Crystal & Symmetry & Case & Theory & Remark & Surface energy [J/m^2] \\
\hline
C54 TiGe$_2$(110) surface & No. 70 & 4.3 Å film & HSE12 & doubtful: it includes the strain energy of another functional's geometry & 1.51 \\
Fe$_2$PtPd(110) surface & No. 123 & 5.7 Å film & HSE & doubtful: it includes the strain energy of another functional's geometry & 1.78 \\
TiCrAlC(11$\bar{2}$0) surface & No. 187 & 5.8 Å film & HSE & doubtful: it includes the strain energy of another functional's geometry & 2.53 \\
Hf$_4$Se(100) surface & No. 122 & 16.5 Å film & optB88-vdW & doubtful: it includes the strain energy of another functional's geometry & 1.72 \\
Hf$_2$AlB$_6$(10$\bar{1}$0) surface & No. 191 & 13.9 Å film & r2SCAN+SOC & doubtful: it includes the strain energy of another functional's geometry & 3.37 \\
MgMnAu$_2$(110) surface & No. 123 & 11.3 Å film & r²SCAN & - & 0.99 \\
Ta$_2$InSe$_2$S$_2$(100) surface & No. 44 & 5.1 Å film & TM & doubtful: it includes the strain energy of another functional's geometry & 1.04 \\
SrSn$_2$Se$_3$(110) surface & No. 26 & 11.3 Å film & r2SCAN+SOC & doubtful: it includes the strain energy of another functional's geometry & 0.31 \\
Pb$_2$FeTaO$_6$(100) surface & No. 87 & 5.6 Å film & r2SCAN+rVV10 & not the ground state; doubtful: it includes the strain energy of another functional's geometry & 0.69 \\
Hf$_3$ZnGa$_3$(100) surface & No. 12 & 9.5 Å film & r2SCAN+SOC & doubtful: it includes the strain energy of another functional's geometry & 1.87 \\
TlFeBr$_4$(001) surface & No. 52 & 10.1 Å film & HSE & not the ground state & 0.02 \\
KLaS$_2$(11$\bar{2}$0) surface & No. 166 & 10.6 Å film & PET-MAD-S 1.6 (machine-learned potential) & - & 0.77 \\
MgHfBi(100) surface & No. 129 & 8.7 Å film & optB88-vdW & doubtful: it includes the strain energy of another functional's geometry & 1.09 \\
SrInClBr$_2$(010) surface & No. 11 & 14.1 Å film & vdW-DF3-opt2 & doubtful: it includes the strain energy of another functional's geometry & 0.28 \\
MgZnIn & P-6m2 & (11-20) surface, 6.9 Å film & r2SCAN+SOC & - & 0.66 \\
BaZn$_2$Sb$_2$(010) surface & No. 62 & 6.7 Å film & GGA-PBEsol & - & 0.55 \\